DFT results

Calculations on Hg2MoO4 (P2/c) with derived from perturbation theory for the dielectric response (r2SCAN) yield an in-plane birefringence of 0.644.
With derived from perturbation theory for the dielectric response (r2SCAN), we obtain for Hg8Mo3O13 (P2/c) an in-plane birefringence of 0.688.